Crystal & Symmetry & System & Theory & Remark & Result \\
\hline
Zr$_2$Ti$_2$W$_3$N$_7$ & R3m, rhombohedral & - & PET-OMat-S (machine-learned potential) & - & C$_{44}$ 167.0 GPa; polycrystalline Poisson's ratio ν (Hill average) 0.340; isotropic aggregate V$_P$ 6.384 km s⁻¹; transverse sound velocity v$_t$ of the polycrystalline aggregate 3.147 km s⁻¹; elastic Debye temperature θ$_D$ 478.6 K \\
CsLiZnF$_6$ & P$\bar{3}$1c, trigonal & - & PET-MAD-S 1.6 (machine-learned potential) & - & C$_{44}$ 12.82 GPa; polycrystalline Poisson's ratio ν (Hill average) 0.295; isotropic aggregate V$_P$ 3.228 km s⁻¹; transverse sound velocity v$_t$ of the polycrystalline aggregate 1.739 km s⁻¹; elastic Debye temperature θ$_D$ 226.8 K \\
Ba$_2$TlVO$_6$ & R$\bar{3}$, rhombohedral & - & DFT-HSE06 & doubtful: the cell is unstable against strain in DFT & C$_{44}$ 68.52 GPa; polycrystalline Poisson's ratio ν (Hill average) 0.297; isotropic aggregate V$_P$ 5.665 km s⁻¹; transverse sound velocity v$_t$ of the polycrystalline aggregate 3.042 km s⁻¹; elastic Debye temperature θ$_D$ 421.9 K \\
Ti$_{10}$Zn$_8$InGa & I4/mmm, tetragonal & - & PET-MAD-S 1.6 (machine-learned potential) & - & C$_{44}$ 83.86 GPa; polycrystalline Poisson's ratio ν (Hill average) 0.305; isotropic aggregate V$_P$ 5.132 km s⁻¹; transverse sound velocity v$_t$ of the polycrystalline aggregate 2.718 km s⁻¹; elastic Debye temperature θ$_D$ 361.6 K \\
SmTeF & P4/nmm, tetragonal & - & SevenNet-l3i5 (machine-learned potential) & - & C$_{44}$ 39.74 GPa; polycrystalline Poisson's ratio ν (Hill average) 0.317; isotropic aggregate V$_P$ 4.093 km s⁻¹; transverse sound velocity v$_t$ of the polycrystalline aggregate 2.120 km s⁻¹; elastic Debye temperature θ$_D$ 251.7 K \\
KMgIrCl$_6$ & P312, trigonal & - & PET-MAD-S 1.6 (machine-learned potential) & - & C$_{44}$ 9.62 GPa; polycrystalline Poisson's ratio ν (Hill average) 0.280; isotropic aggregate V$_P$ 3.330 km s⁻¹; transverse sound velocity v$_t$ of the polycrystalline aggregate 1.842 km s⁻¹; elastic Debye temperature θ$_D$ 204.4 K \\
Ti$_4$CoHg & P4/mmm, tetragonal & - & MACE-MPA-0 (machine-learned potential) & - & C$_{44}$ 71.09 GPa; polycrystalline Poisson's ratio ν (Hill average) 0.331; isotropic aggregate V$_P$ 5.026 km s⁻¹; transverse sound velocity v$_t$ of the polycrystalline aggregate 2.528 km s⁻¹; elastic Debye temperature θ$_D$ 332.5 K \\
MgCu$_3$S$_2$Se$_2$ & R3m, rhombohedral & - & MACE-MPA-0 (machine-learned potential) & - & C$_{44}$ 13.32 GPa; polycrystalline Poisson's ratio ν (Hill average) 0.376; isotropic aggregate V$_P$ 4.376 km s⁻¹; transverse sound velocity v$_t$ of the polycrystalline aggregate 1.953 km s⁻¹; elastic Debye temperature θ$_D$ 238.6 K \\
Pb$_2$CdSnSe$_4$ & R$\bar{3}$m, rhombohedral & - & DFT-PBEsol & - & C$_{44}$ 32.63 GPa; polycrystalline Poisson's ratio ν (Hill average) 0.314; isotropic aggregate V$_P$ 3.470 km s⁻¹; transverse sound velocity v$_t$ of the polycrystalline aggregate 1.807 km s⁻¹; elastic Debye temperature θ$_D$ 202.4 K \\
Fe$_2$CuAlC & P4/mmm, tetragonal & - & DFT-r2SCAN & doubtful & C$_{44}$ 64.66 GPa; orbital magnetic moment μ$_L$ of the most magnetic species 0.036 μ_B; polycrystalline Poisson's ratio ν (Hill average) 0.304; isotropic aggregate V$_P$ 6.681 km s⁻¹; transverse sound velocity v$_t$ of the polycrystalline aggregate 3.545 km s⁻¹; elastic Debye temperature θ$_D$ 528.1 K \\
WAu2 & P6/mmm & - & MACE-MPA-0 (machine-learned potential) & - & C$_{44}$ 41.76 GPa; polycrystalline Poisson's ratio ν (Hill average) 0.363; isotropic aggregate V$_P$ 3.961 km s⁻¹; transverse sound velocity v$_t$ of the polycrystalline aggregate 1.835 km s⁻¹; elastic Debye temperature θ$_D$ 240.9 K \\
NiPt$_5$Cu$_4$ & P4/mmm, tetragonal & - & PET-OMat-S (machine-learned potential) & - & C$_{44}$ 83.49 GPa; polycrystalline Poisson's ratio ν (Hill average) 0.347; isotropic aggregate V$_P$ 4.207 km s⁻¹; transverse sound velocity v$_t$ of the polycrystalline aggregate 2.036 km s⁻¹; elastic Debye temperature θ$_D$ 284.6 K \\
Ba$_2$HfSe$_4$ & I4/mmm, tetragonal & - & PET-MAD-S 1.6 (machine-learned potential) & - & C$_{44}$ 18.91 GPa; polycrystalline Poisson's ratio ν (Hill average) 0.277; isotropic aggregate V$_P$ 3.751 km s⁻¹; transverse sound velocity v$_t$ of the polycrystalline aggregate 2.084 km s⁻¹; elastic Debye temperature θ$_D$ 219.7 K \\
Sn5C3Ge2 & P3m1 & - & PET-MAD-S 1.6 (machine-learned potential) & - & C$_{44}$ 37.40 GPa; polycrystalline Poisson's ratio ν (Hill average) 0.279; hardness (Vickers, empirical estimate) 6.331 GPa; isotropic aggregate V$_P$ 4.667 km s⁻¹; transverse sound velocity v$_t$ of the polycrystalline aggregate 2.582 km s⁻¹; elastic Debye temperature θ$_D$ 313.2 K \\
Pb$_2$Mg$_2$SSe$_3$ & P4mm, tetragonal & - & PET-OMAD-S (machine-learned potential) & - & C$_{44}$ 10.10 GPa; polycrystalline Poisson's ratio ν (Hill average) 0.302; isotropic aggregate V$_P$ 3.572 km s⁻¹; transverse sound velocity v$_t$ of the polycrystalline aggregate 1.902 km s⁻¹; elastic Debye temperature θ$_D$ 219.2 K \\
Pd$_2$Pb$_3$ & P6$_3$/mmc, hexagonal & - & PET-OMAD-S (machine-learned potential) & - & C$_{44}$ 25.54 GPa; polycrystalline Poisson's ratio ν (Hill average) 0.394; isotropic aggregate V$_P$ 2.864 km s⁻¹; transverse sound velocity v$_t$ of the polycrystalline aggregate 1.199 km s⁻¹; elastic Debye temperature θ$_D$ 140.8 K \\
MoRh$_2$ & I4/mmm, tetragonal & - & MACE-MPA-0 (machine-learned potential) & - & C$_{44}$ 162.3 GPa; polycrystalline Poisson's ratio ν (Hill average) 0.267; isotropic aggregate V$_P$ 6.152 km s⁻¹; transverse sound velocity v$_t$ of the polycrystalline aggregate 3.471 km s⁻¹; elastic Debye temperature θ$_D$ 469.1 K \\
MnGe4S5 & I4 & on the lattice of MnGe4Se5 & PET-OMat-S (machine-learned potential) & - & C$_{44}$ 3.53 GPa; polycrystalline Poisson's ratio ν (Hill average) 0.216; isotropic aggregate V$_P$ 2.684 km s⁻¹; transverse sound velocity v$_t$ of the polycrystalline aggregate 1.616 km s⁻¹; elastic Debye temperature θ$_D$ 187.4 K \\
MoCr$_7$ & I4/mmm, tetragonal & at 6 GPa & MACE-MPA-0 (machine-learned potential) & - & C$_{44}$ 86.90 GPa; polycrystalline Poisson's ratio ν (Hill average) 0.303; isotropic aggregate V$_P$ 7.219 km s⁻¹; transverse sound velocity v$_t$ of the polycrystalline aggregate 3.840 km s⁻¹; elastic Debye temperature θ$_D$ 556.0 K \\
MgPb$_3$S$_3$Se & R3m, rhombohedral & - & PET-MAD-S 1.6 (machine-learned potential) & - & C$_{44}$ 40.31 GPa; polycrystalline Poisson's ratio ν (Hill average) 0.294; isotropic aggregate V$_P$ 3.743 km s⁻¹; transverse sound velocity v$_t$ of the polycrystalline aggregate 2.022 km s⁻¹; elastic Debye temperature θ$_D$ 229.7 K \\
Os$_4$Rh$_5$ & I4/mmm, tetragonal & on the lattice of Os4Pt5 & PET-OMat-S (machine-learned potential) & - & C$_{44}$ 171.9 GPa; polycrystalline Poisson's ratio ν (Hill average) 0.248; isotropic aggregate V$_P$ 5.096 km s⁻¹; transverse sound velocity v$_t$ of the polycrystalline aggregate 2.951 km s⁻¹; elastic Debye temperature θ$_D$ 394.7 K \\
CoIrNiSi$_6$ & P3m1, trigonal & - & MACE-MPA-0 (machine-learned potential) & - & C$_{44}$ 47.03 GPa; polycrystalline Poisson's ratio ν (Hill average) 0.383; isotropic aggregate V$_P$ 6.089 km s⁻¹; transverse sound velocity v$_t$ of the polycrystalline aggregate 2.654 km s⁻¹; elastic Debye temperature θ$_D$ 370.3 K \\
Mo$_4$SiC$_2$P & P$\bar{6}$m2, hexagonal & - & PET-OMat-S (machine-learned potential) & - & C$_{44}$ 143.1 GPa; polycrystalline Poisson's ratio ν (Hill average) 0.292; isotropic aggregate V$_P$ 6.742 km s⁻¹; transverse sound velocity v$_t$ of the polycrystalline aggregate 3.651 km s⁻¹; elastic Debye temperature θ$_D$ 519.5 K \\
BaMgPb & P4/nmm, tetragonal & - & PET-OMat-S (machine-learned potential) & - & C$_{44}$ 13.18 GPa; polycrystalline Poisson's ratio ν (Hill average) 0.226; isotropic aggregate V$_P$ 2.857 km s⁻¹; transverse sound velocity v$_t$ of the polycrystalline aggregate 1.700 km s⁻¹; elastic Debye temperature θ$_D$ 171.3 K \\